Calculated properties

| Compound | Symmetry | Case | Theory | Result |
|---|---|---|---|---|
| Hf$_2$TiTaN | P4/mmm, No. 123 | Nb substituting for Hf, substituted fraction x = 1/12 | optPBE-vdW | density of states within about 0.4 eV of the Fermi level 0.758 states/eV per atom |
| B$_3$NPAs | Cm, No. 8 | (0 1 0) facet, 7.4 Å thick layer | r2SCAN+D4 | ionization potential 5.69 eV |